{"compound": "C15 NbCo2", "space_group": "Fd-3m", "system": "Ru atom occupying a Co lattice site, on 1 of 16 sublattice sites", "method": "r²SCAN", "N(E) within ~0.4 eV of E_F [states/eV per atom]": 1.422}